Computed values

According to r²SCAN+rVV10, gadolinium-doped HfO2 in the polar Pca2_1 phase, Gd on 6.25% of cation sites with compensating V_O on 1.56% of O sites (stress-free, one quasi-random Hf30Gd2O63 cell, single domain, axis 1 the long one and 3 along the polarization as counted from fluorite) (remark: not checked against measurements) has an e33 of -1.42 C/m², an e31 of -1.42 C/m², an e32 of -1.45 C/m², an e15 of -0.21 C/m² and an e24 of 0.60 C/m². According to HSE06 on r²SCAN geometries, the metal with the most spin at an O vacancy holding one H (charge 0; with one electron trapped on metals) in amorphous ternary oxide containing indium and zinc in a mole ratio of 1 to 2 (remark: not checked against measurements; a learned potential made the glass; this method's Ga and In couplings were 30 to 70% too small in two measured radicals; the isotropic part lacks core polarization; such forms are almost never the stable ones; some sites may ionize in a larger cell) has an isotropic ¹¹⁵In hyperfine coupling (mean over 4 sites where that is In) of 3127 MHz, a minimum isotropic ¹¹⁵In hyperfine coupling constant among 4 sites where that atom is In of 1998 MHz, a Fermi-contact term of the ¹¹⁵In hyperfine interaction (highest value among 4 sites where that atom is In) of 5795 MHz and a scatter (1σ) of the isotropic ¹¹⁵In hyperfine coupling (over 4 sites where that is In) of 1802 MHz. According to DFT-r2SCAN, an unsupported 1.13-nm-thick nanosheet with (111) faces, made of cubic PtAl [P2_13] (16 atomic layers, unlike faces with the top one Pt-terminated and cut 0.87 Å above the next Al layer, 300 K, current along [1-21]) (remark: not checked against measurements) has a ballistic-limit G/W of 3.11 G₀/nm, a G_ballistic/A of 0.214 ×10¹⁵ S/m², a conductance per unit cross section relative to bulk in the ballistic limit of 1.07 and a ratio of electrical conductivity to that of the bulk for a common constant relaxation time of 0.576. According to DFT-r2SCAN, the point defect S_O in bixbyite indium oxide [Ia-3] (net spin 1 μB at charge +1 and 0 μB at charge 0) (remark: one charge is never the lowest (negative U); this method missed its lab check) has an ε(0/+1) − Ev of 0.44 eV and an Ec − ε(0/+1) of 1.23 eV. At the DFT-r2SCAN level, InP (F-43m) with Mg on 6.25% of the In sites (1.2×10²¹ cm⁻³) (periodic array of neutral dopants, at the undoped r2SCAN+rVV10 lattice, no spin-orbit coupling) (remark: the same calculation in HSE06 missed its lab check) shows a calculated change in Eg on adding as many holes to the undoped host in jellium of 0.024 eV, an optical bandgap increase of the undoped host with as many holes in a homogeneous neutralizing background of 0.541 eV, a hole effective mass from the plasma frequency (undoped host in jellium, same p) of 0.547 m₀ and an unscreened plasma energy of the pristine host with as many holes and a uniform compensating background charge of 1.76 eV. At the binary-encounter-Bethe (BEB) theory on Hartree-Fock orbitals with an ωB97M-V threshold level, gaseous Mo(CO)4(CNMe) (name: tetracarbonyl(methyl isocyanide)molybdenum) (remark: not checked against measurements; Hartree-Fock's electronic state may differ from DFT's) shows a σ_max (total electron-impact ionization) of 22.4 Å² and an electron impact energy at maximum σ_ion of 84 eV. At the B2GP-PLYP-D3(BJ)//ωB97X-D3(BJ) level, the gas-phase ion-pair formation e⁻ + HfF3(NH3) → HfF3⁻ + NH3⁺ + e⁻ (remark: not checked against measurements) shows a thermodynamic threshold energy at 0 K of 9.74 eV. According to DFT-r2SCAN, oxygen vacancy (V_O) close to the interface between amorphous SiO2 and amorphous InGaZnO4 (2.2 Å into the amorphous InGaZnO4 from interface 1, total charge +2, reaction: H in the O vacancy + H on a nearby anion → the vacancy + H2) (remark: one path at one site in one model; only H's modes are counted; not checked against measurements) has a zero-point energy of the transition state minus that of the reactant state, with hydrogen of -0.133 eV, a ZPE correction to the forward barrier (D) of -0.094 eV, a zero-point vibrational energy correction to the reverse activation barrier, ordinary hydrogen (¹H) of 0.004 eV, a ZPE(transition state) − ZPE(final state) for deuterium of 0.003 eV, a zero-point energy correction to the reaction energy, with hydrogen of -0.137 eV and a ZPE correction to the reaction energy (D) of -0.097 eV.